First-principles data

TiTaRu₂ (space group P4/mmm)
functional: TPSS
density of states within about 0.2 eV of the Fermi energy: 0.765 states/eV per atom
mean Fermi speed: 3.283 10⁵ m/s